[HSE06-D3(BJ)//r2SCAN+rVV10] NiCl2(10-14), reaction Ni(NMe2)* + Cl* → Ni vacancy + NiCl(NMe2)(g) at a top Ni atom (originally bonded to 5 Cl), 1.44 nm² cell (remark: not checked against measurements): desorption energy (E_des) of the etch product = 3.34 eV
[one-shot HSE06 on r2SCAN+rVV10 orbitals and geometries] free-standing (101) slab of polar orthorhombic (Pca21) Hf0.5Zr0.5O2 with 8 cation layers, polar axis c, Hf and Zr in alternate planes, with 3 H2O taken up on each face per 37 Å² cell (remark: this method missed its lab check; it may have no barrier to the lower form; sensitive to the arrangement of H; only metastable; the k-mesh can miss a band edge): bulk-referenced ionization potential of the positively polarized surface = 5.36 eV, depth of the bulk valence band maximum below the vacuum level of the negative polar face = 8.21 eV
[transition-state theory on rev-vdW-DF2//r2SCAN+rVV10] Si0.5Ge0.5(100)-(2×1), with one H on each dimer atom, etch step (*Si)2(*SiH)Ge(OH) + H2O(g) + H2O(g) → (*Si)(*SiH)Ge(OH)2 + *SiH + H2O(g) (H2O breaking the Ge-Si back bond, with a second H2O as the proton's relay), at the Ge that starts bonded to O at 1.81, Si at 2.40, Si at 2.41 and Si at 2.46 Å, whose 2.41 Å bond breaks, 1.22 nm² cell (remark: r2SCAN+rVV10 missed its lab check on barriers; one random arrangement of the alloy): log10(k/s⁻¹) for barrier crossing from the adsorbed state at 25 °C = -18.2, log10(k/s⁻¹) for barrier crossing from the adsorbed state at 250 °C = -5.5, log10(k/s⁻¹) for barrier crossing from the adsorbed state at 600 °C = 1.3
[rev-vdW-DF2] elementary step CHCHCCH* + O* → CHCCHC* + OH* on Ru(10-11) (remark: this method missed its lab check): E_act vs. separately adsorbed reactants = 1.42 eV
[RPBE//rev-vdW-DF2] reaction Ti(CH3CH(CH3)O)* + H* → Ti* + CH3CH(CH3)OH* on Si-terminated C54-TiSi2(111) (remark: the saddle is only one stage's, and another may be higher; DFT didn't follow the whole path; the top lies below the separated reactants or products): E_act vs. separately adsorbed reactants = 1.78 eV
[r²SCAN] melt-quenched amorphous InGaZnO4 (quench rate 270 K/ps), O atom (bonded to 2 Ga and 1 Zn; 3.79 Å from the defect) at interstitial H (charge -1; as H on metal; nearest metals Zn at 1.7 Å, In at 1.8 Å, Ga at 3.0 Å, Zn at 3.0 Å and Ga at 3.5 Å) (remark: not checked against measurements; a learned potential made the glass; usually not the lowest form at this charge; without the cell's charged background, about 0.2 eV higher per unit of positive charge; with the core hole its sign may differ): initial-state oxygen 1s core-electron binding energy minus its mean value in the film without defects = 0.50 eV, O 1s BE shift (initial state only, same atom, defective minus pristine) = -0.08 eV
[HSE06] hafnon (hafnium silicate), C on the O site (CO): zero-phonon energy for electron capture at a centre of charge 0 = 3.63 eV, lattice relaxation energy for electron capture by the 0 charge state = 1.23 eV, mean phonon energy of the q → q − 1 electron-capture transition with q = 0 = 71 meV, Huang–Rhys factor (lower bound) for electron capture in the 0 charge state = 17.4, classical barrier for nonradiative electron capture in the 0 charge state = 1.17 eV, peak emission energy Eem for electron capture at charge 0 (if radiative) = 2.40 eV
[r2SCAN-D4//PBE0-D3(BJ)] gas-phase reaction HfI4 + NH3 → HfI3(NH2) + HI (remark: not checked against measurements): ΔH_rxn at 298 K = 58.3 kJ/mol
[r2SCAN with HSE06 band edges] cubic diamond (carbon), substitutional Pt (PtC) (remark: spin-orbit coupling matters here, and is left out; less sure for a partly filled d or f shell; the host's gap may be too narrow): transition level ε(1+/0) measured from the VBM = 2.64 eV, transition level ε(1+/0) measured down from the CBM = 2.66 eV
[RPBE at r2SCAN's lattice] diamond cubic silicon [No. 227], interstitial O paired with substitutional Sb (O(i)–Sb(Si)), charge +1, C1 but nearly Cs symmetry, local vibrational mode: the 2nd highest of 2, mostly of atoms other than the defect's O: ω_harm (64-site cell, 1 k-point) = 607 cm-1
[rev-vdW-DF2] TiI adsorbed on N/Ti-terminated TiN(100) (remark: this method missed its lab check): formation energy E_f with respect to solid titanium and gaseous HI and H2 = -0.63 eV
[scalar-relativistic PBE0] gallium–selenium neutral-atom pair in isolation, lowest electronic state found, relative to the separate atoms (remark: not checked against measurements): energy relative to the separated atoms at R = 1.2 Å = 42.54 eV, energy relative to the separated atoms at R = 1.3 Å = 26.36 eV, energy relative to the separated atoms at R = 1.4 Å = 15.67 eV, energy relative to the separated atoms at R = 1.5 Å = 8.558 eV, energy relative to the separated atoms at R = 1.6 Å = 3.853 eV, energy relative to the separated atoms at R = 1.8 Å = -1.133 eV